Rb$_2$GeF$_4$Br$_2$ in #139, ε$_{biax}$ = +2.25% in the (100) plane by HSE06 → calculated smallest direct gap 5.433 eV
Mg$_2$GeO$_4$ (magnesium orthogermanate) in #74, 8 GPa by HSE06 → calculated smallest direct gap 5.137 eV; vs measured: Mg2GeO4 (spinel, Fd-3m): optical gap = 5.1 eV (film, spectroscopic ellipsometry)
Li$_2$SrGeS$_2$Se$_2$ in #5, ε$_{biax}$ = +1% in the (001) plane by HSE06 → calculated smallest direct gap 2.612 eV
Si$_3$P$_4$ in #176 by r2SCAN → calculated smallest direct gap 0.196 eV
Ca$_2$Na$_2$PAs in #99 by HSE06 → calculated smallest direct gap 1.958 eV
Cd$_2$Sn$_2$As$_2$BiSb in #5 by PBE0 → calculated smallest direct gap 0.574 eV
Bi$_2$Sb$_2$S$_3$Se$_3$ in #160 by HSE06+D3(BJ) → calculated smallest direct gap 0.725 eV, hole mass (harmonic mean over directions) 0.406 m_e
AlYN$_2$ in #122 by LDA → calculated smallest direct gap 2.815 eV